Within PET-MAD-S 1.6 (machine-learned potential), Na4In4Po3Te (Cm) is found to have a volume of 33.2 Å³ per atom.
Within PBEsol, CrCdO6I (P-31c) is found to have a volume of 12.1 Å³ per atom.